Calculated properties

At the r²SCAN level, a (20-21)-oriented surface of D019 InTi3 shows a surface energy of 1.84 J/m2. At the r²SCAN level, a (100)-oriented surface of HgNiDy4 in F-43m, cubic (spin-paired calculation) shows a surface energy of 1.22 J/m2. At the r²SCAN level, the (100) surface of Ti4O3N in Pm-3m shows a surface energy of 1.06 J/m2. At the r²SCAN level, a (011)-oriented surface of Li2SO4·H2O in P2_1, monoclinic shows a surface energy of 0.34 J/m2. At the r²SCAN level, a (021)-oriented surface of GaNi3Sc3 in Cmcm, orthorhombic (spin-paired calculation) shows a surface energy of 1.54 J/m2. According to r²SCAN, a (010)-oriented surface of GaMgAgTe3 in Cm, monoclinic has a surface energy of 0.28 J/m2. According to r²SCAN, a (211)-oriented surface of A-site-ordered perovskite V4Mn3CaO12 has a surface energy of 1.32 J/m2. At the r²SCAN level, a (0001)-oriented surface of 19H-silicon carbide in P3m1, trigonal (remark: may be polar) shows a surface energy of 4.29 J/m2. When SiC (hexagonal, P63mc) is measured, the mean surface energy is 3 J/m². At the r²SCAN+U level, a (10-10)-oriented surface of CrCsF4 in P-62m, hexagonal shows a surface energy of 0.33 J/m2. According to r²SCAN+rVV10, a (001)-oriented surface of Sn3KAs3 in Pnma, orthorhombic has a surface energy of 0.34 J/m2. According to r²SCAN+U, a (12-32)-oriented surface of CuLaO3 in R-3c, rhombohedral has a surface energy of 1.36 J/m2. At the r²SCAN level, the (0001) surface of BaZn(CO3)F2 in P63/m shows a surface energy of 0.51 J/m2. At the r²SCAN+rVV10 level, the (011) surface of ZrSnF6 in P2/c shows a surface energy of 0.49 J/m2. At the r²SCAN level, the (111) surface of Au2O3 in Fdd2 (remark: may be polar) shows a surface energy of 0.89 J/m2. According to r²SCAN, a (010)-oriented surface of MgBa3O4 in Amm2, orthorhombic (remark: perhaps lowered by a distortion) has a surface energy of 0.45 J/m2. According to r²SCAN+U, the (10-14) surface of rhombohedral BiFeO3 in R3c has a surface energy of 1.02 J/m2. At the r²SCAN level, a (201)-oriented surface of CoTa2B2 in P4/mbm, tetragonal shows a surface energy of 3.06 J/m2. According to r²SCAN+rVV10, a (100)-oriented surface of rock-salt germanium monotelluride has a surface energy of 0.36 J/m2. According to r²SCAN, the (120) surface of Cu4S3Br in Pmn21 has a surface energy of 0.37 J/m2. According to r²SCAN, a (01-12)-oriented surface of bismuth trioxide (Bi2O3) in P-3m1, trigonal (remark: perhaps lowered by a distortion) has a surface energy of 0.22 J/m2. At the r²SCAN level, a (105)-oriented surface of Cr2V3 in I4/mmm, tetragonal shows a surface energy of 2.75 J/m2. At the r²SCAN+rVV10 level, the (021) surface of POBr3 in Pnma shows a surface energy of 0.13 J/m2. At the r²SCAN level, the (112) surface of Ag3PS4 in I-42m shows a surface energy of 0.33 J/m2. According to r²SCAN+rVV10, a (201)-oriented surface of HoTl3S3 in P2_1/m, monoclinic has a surface energy of 0.26 J/m2.